{"compound": "ordered In0.4Ga0.4Al0.2N", "space_group": "#20", "system": "+0.5% uniaxial strain along [010]", "method": "CHGNet 0.3.0+D3(BJ) (machine-learned potential)", "volume [Å3/atom]": 12.8}
{"compound": "ordered WS1.5Se0.5", "space_group": "#187", "system": "P-6m2 order with 20% unlike pairs", "method": "BLYP", "remark": "doubtful: it includes the strain energy of another functional's geometry", "energy difference ΔE with respect to the P-3m1 arrangement having 20% dissimilar-atom pairs [meV atom⁻¹]": -0.154}
{"compound": "ordered HfPtS3.5Se0.5", "space_group": "#8", "method": "PET-OMat-S (machine-learned potential)", "compression modulus [GPa]": 42}
{"compound": "ordered MgS0.25Se0.5Te0.25", "space_group": "#8", "method": "DFT-LDA", "volume [Å3/atom]": 26.5}